Within LAK on r²SCAN geometries, a Ga atom (bonded to 4 O at 1.82 to 1.86 Å) (the 2nd highest in coupling of 3 such) in a-In–Ga–Zn–O with cation ratio In:Ga:Zn = 1:1:2 (quenched, defect-free, sample ID 7) (remark: such values missed their lab check; a learned potential made the glass) is found to have a quadrupole coupling C_Q of ⁷¹Ga of -9.8 MHz.
A surface S atom (bonded to Ge, and to Hf of the adsorbate; accepting an H bond from S; 0.1 Å below the adsorbate-free surface's top heavy atom) beside the adsorbed product of the step S-H* + Hf(NMe2)4 → S-Hf(NMe2)3* + HNMe2 on Ge(100)-(2×1):H,SH with one of each on every dimer and all SH along the same edge of the row (at a coverage of 0.78/nm²) was studied in r²SCAN+rVV10 (remark: the product may have lower forms), where its bond length S-Ge equals 2.22 Å, its bond length S-Hf (to the adsorbate) equals 2.51 Å and its hydrogen-bond length from H to its acceptor (accepted from S) equals 2.57 Å.
the bond scission of adsorbed Al(CH$_{2}$CHCH$_{2}$)I that gives AlI* and CH$_{2}$CHCH$_{2}$* on the Al-terminated (100) surface of NiAl was studied in rev-vdW-DF2 (remark: this method missed its lab check; the saddle has no imaginary mode on a rigid slab; the barrier may be too low, as DFT didn't follow the whole path), where its activation barrier from the adsorbed reactant equals 0.17 eV.
Within LDA on r²SCAN+rVV10 geometries, a free-standing θ-Al$_{2}$O$_{3}$(001) slab (C2/m) with 3 cation layers (11.8 x 2.9 x 5.6 Å reference cell for hkl, uncovered surfaces) (remark: not checked against measurements; it may have no barrier to the lower form; only metastable) is found to have a surface energy (mean of both faces) of 2.17 J/m2, an energy relative to the bulk α (corundum, R-3c) phase of 898.3 meV per cation and a magnitude of the difference between its faces' vacuum levels of 0.59 eV.
Within rev-vdW-DF2, Si$_{2}$H$_{6}$ on the Si-terminated (112) surface of tetragonal WSi$_{2}$ bearing 4.8 CH$_{3}$ species per nm² (surface cell area 1.24 nm²) (remark: this method missed its lab check on clean surfaces) is found to have an adsorption energy (negative if bound) of -0.24 eV and a change in adsorption energy from the clean surface (positive if weaker) of 0.15 eV.
Within DD-RSH-CAM, Ca on Al's site in Ga3AlP4 (P-43m) (an ordered alloy) (remark: not converged with the cell's size; this method missed its lab check on levels) is found to have an emission width at 300 K (electron capture at charge 0) of 0.27 eV.
the reaction MoCp(CO)2(NO)* → MoCp(CO)(NO)* + CO* on Mo(110) precovered with 4.6 NH per nm² (surface cell area 1.75 nm²) was studied in harmonic transition-state theory on optB88-vdW//rev-vdW-DF2 (remark: the same calculation in rev-vdW-DF2 missed its lab check on clean surfaces' barriers; may be too fast, as any rise to the separated fragments isn't counted), where its log10 of the reaction probability per collision from the gas (300 °C, if the layer doesn't block it) equals 0.0.
Within rev-vdW-DF2, the band of the Ga-O stretch of OH bonded to Ga (mixed with the rock of CH3 bonded to Ga; the higher in wavenumber of 2 such; one mode per cell) at the reacting site before the step O-GaMe2* + H2O → O-GaMe(OH)* + CH4 (earlier: GaMe3 binds at O-H and loses Me as CH4) on a-InGaZnO$_{4}$ with 6.9 surface OH sites per nm² (cell area 1.2 nm²) (remark: one small patch, and a learned potential made the glass) is found to have a mean length of the stretching bonds of 1.802 Å.
the gas-phase dissociative electron attachment e⁻ + ZrCl2(NEtMe) → ZrCl(NEtMe) + Cl⁻ was studied in CCSD(T)//ωB97X-D3(BJ) (remark: not checked against measurements; a ground state's spin is unsure), where its thermochemical threshold energy at 0 K equals 1.93 eV.
The removal of one surface atom as WF4(g) on F adsorbed on clean W(100), coverage 10.0 nm⁻² (0.80 nm² surface cell) was studied in rev-vdW-DF2//r²SCAN+rVV10 (remark: not checked against measurements; an upper bound; r2SCAN+rVV10's magnetism here may be an artefact), where its removal energy (at the easiest site found, with any ligands taken from the surface) equals 7.25 eV.
Within r²SCAN+rVV10, the antipolar Pbca phase of Hf$_{0.5}$Zr$_{0.5}$O$_{2}$ with Zn substituted on 3.12% of the cation sites and 1.56% of the O sites vacant for charge compensation (lattice-matched to the polar phase's (001) plane under +2% biaxial strain, own minimum-energy orientation, cation disorder from a single Zr$_{16}$Hf$_{15}$ZnO$_{63}$ SQS) (remark: not checked against measurements) is found to have an energy relative to the polar Pca21 film of -21.7 meV per formula unit.
An N atom (in C4H11N2Sb; bonded to 2 C and Sb; accepting an H bond from O) of the adsorbed product of the step O-Sb(NMe2)2* + H → O-Sb(NMe2)(NMeCH2)* + H2 (earlier: Sb(NMe2)3 binds at O-H and loses NMe2 as HNMe2) on SiO$_{2}$(101) (α-cristobalite, single SiOH: 4.9 nm⁻²) (at a coverage of 0.61/nm²) was studied in r²SCAN ΔSCF on r²SCAN+rVV10 geometries (remark: not checked against measurements; the product may have lower forms; less sure, as electrons probably drifted into a level that the hole pulls down), where its core-level N 1s binding-energy shift (relative to N bonded to 2 C and Sb in gaseous Sb(NMe2)3) equals 0.78 eV and its final-state (screening) part of the N 1s shift (relative to N bonded to 2 C and Sb in gaseous Sb(NMe2)3) equals -0.62 eV.